Computed values

Calculations on one Pd adatom on a diamond(111) surface whose top C atoms each carry one H with r2SCAN+rVV10 yield an adatom–H bond length (shortest) at the most stable site of 2.00 Å, a Δz from the clean surface's topmost atom, at the most stable binding site of 1.42 Å, a Bader charge at the most stable site of -0.04 e and an adatom local spin magnetic moment, magnitude, by Hirshfeld analysis at the energetically most favorable site of 0.00 Bohr magnetons.